Computed values

compound, symmetry, system, theory, remark, result
Cu9ZnGa2, P4/mmm, "neutral Zn-on-Cu antisite (site 3 of 4), 48-atom cell, from the pure elements", DFT-r2SCAN, -, defect formation enthalpy ΔHf 0.1 eV
TlAg4Sc5, No. 123, -, DFT-r2SCAN, -, cell volume per atom 21 Å³/atom
ZrTiSn, I4/mmm, "(100) surface, 7.9 Å film", DFT-PBEsol, -, N(E) within ~0.2 eV of EF 1.141 states/eV per atom; spin polarisation near the Fermi level -0.04 %
(001)-oriented Ga2CoTi surface, No. 63, 9.2 Å film, DFT-PBEsol, -, workfunction 4.3 eV
GaZn3La4, No. 166, -, DFT-PBEsol, without LO-TO splitting, highest phonon wavenumber at q = 0 (without LO–TO splitting) 129 cm⁻¹
(010)-oriented InZr4Sc surface, No. 65, 14.1 Å film, DFT (LDA), doubtful: it includes the strain energy of another functional's geometry, surface formation energy 2.1 J/m2
In2Ca4O, No. 141, "Mg(Ca) (13-fold site), 1 in 16", DFT-PBEsol, -, substitution energy E_sub 0.7 eV
Zr2Te, No. 12, "V(Te)^{×} (site 2 of 2), 36-atom cell, Zr-rich", DFT-PBEsol, -, defect formation enthalpy ΔHf 1.6 eV